Within PBE, CsInTe3 (space group P21/c) (remark: doubtful: it includes the strain energy of another functional's geometry) is found to have a formation energy of -0.6 eV per atom. Within PET-MAD-S 1.6 (machine-learned potential), monoclinic Cu2GeS3 (space group Cc) is found to have a formation energy of -0.4 eV per atom. In experiments on it, the formation enthalpy is -226 kJ/mol, or -0.39 eV/atom (298 K, EMF). monoclinic In₃Ga₃AsSb₅ (space group Cm) was studied in PET-OMat-S (machine-learned potential), where its formation energy equals -0.1 eV per atom. Ga2Al2SbAs3 (space group Cm) was studied in SevenNet-0+D3(BJ) (machine-learned potential), where its formation energy equals -0.3 eV per atom. Within PET-OMAD-S (machine-learned potential), monoclinic HfTaSSe₃ (space group Cm) (remark: doubtful: it includes the strain energy of another functional's geometry) is found to have a formation energy of -1.1 eV per atom. tetragonal AgZr₂ (space group I4/mmm) was studied in PBEsol, where its formation energy equals -0.1 eV per atom. α-MoSi₂ was studied in PET-OMAD-S (machine-learned potential), where its formation energy equals -0.6 eV per atom. When MoSi2 (I4/mmm) is measured, the formation enthalpy is -31.48 kcal/mol (298 K). tetragonal BaSrZr₂O₆ (space group I-42m) was studied in PBE (remark: doubtful: it includes the strain energy of another functional's geometry), where its formation energy equals -3.3 eV per atom. trigonal Ge₂SbInS₅ (space group P3m1) was studied in r²SCAN+SOC (remark: doubtful: it includes the strain energy of another functional's geometry), where its formation energy equals -0.3 eV per atom. froodite (Bi₂Pd) was studied in PBE, where its formation energy equals -0.2 eV per atom. Within PBEsol, monoclinic AlInGa₂O₆ (space group Cm) is found to have a formation energy of -2.1 eV per atom. Within PET-MAD-S 1.6 (machine-learned potential), hexagonal NaSnP (space group P6₃mc) is found to have a formation energy of -0.4 eV per atom. monoclinic LiBi₇SbInTe₁₄ (space group Pm) was studied in PBE+D3 (remark: doubtful: it includes the strain energy of another functional's geometry), where its formation energy equals -0.3 eV per atom. orthorhombic BaCaF₂Cl₂ (space group Imma) was studied in PBE, where its formation energy equals -3.2 eV per atom. A nanosheet of monoclinic NbMoS₄ (space group Cm) (1 layer) was studied in rVV10, where its formation energy equals -1.0 eV per atom. orthorhombic W₂Mo₃ (space group Fmmm) was studied in PET-OMat-S (machine-learned potential), where its formation energy equals 0.0 eV per atom. A sheet of GaSe (space group P-6m2) (1 layer) was studied in MACE-MPA-0 (machine-learned potential) (remark: doubtful: it includes the strain energy of another functional's geometry), where its formation energy equals -0.6 eV per atom. Within SevenNet-0 (machine-learned potential), ZrTiSe2Te2 (space group Pm) (remark: doubtful: it includes the strain energy of another functional's geometry) is found to have a formation energy of -1.0 eV per atom. Within PBEsol, Ru2PtNi (space group Cm) is found to have a formation energy of 0.1 eV per atom. Within PBEsol, rhombohedral NaLiMo₂O₆ (space group R32) is found to have a formation energy of -2.1 eV per atom. Within PBE, orthorhombic Zr₂TiC₃ (space group Immm) is found to have a formation energy of -0.8 eV per atom. Within SevenNet-0+D3(BJ) (machine-learned potential), tetragonal Sr₂TiSnO₆ (space group I4/m) is found to have a formation energy of -2.8 eV per atom. Within PBE, cubic InGa₃Sb₄ (space group P-43m) is found to have a formation energy of -0.1 eV per atom. RuNiSi4 (space group P4/mmm) was studied in PBEsol, where its formation energy equals -0.4 eV per atom. Within PBE, Na4TaNb3O12 (space group Im-3m) (remark: doubtful: it includes the strain energy of another functional's geometry) is found to have a formation energy of -2.5 eV per atom. trigonal InAlN₂ (space group P3m1) was studied in MACE-MPA-0 (machine-learned potential), where its formation energy equals -0.6 eV per atom. Within PBE+D3(BJ), a nanosheet of Bi₂BrI₂Cl₃ (remark: doubtful: it includes the strain energy of another functional's geometry) is found to have a formation energy of -0.9 eV per atom. CoNiAl2 (space group Pmc21) was studied in PET-OMat-S (machine-learned potential), where its formation energy equals -0.5 eV per atom. monoclinic Sn₃Si₄Ge₇ (space group Cm) was studied in PBEsol, where its formation energy equals 0.1 eV per atom. A nanosheet of monoclinic HfTaS₂Te₂ (space group P2/m) (1 layer) was studied in optB86b-vdW (remark: doubtful: it includes the strain energy of another functional's geometry), where its formation energy equals -0.9 eV per atom. Within PBE, Pd4Te5S3 (space group R3) is found to have a formation energy of -0.2 eV per atom. Within PBEsol, rhombohedral K₄SeTe (space group R-3m) is found to have a formation energy of -1.0 eV per atom.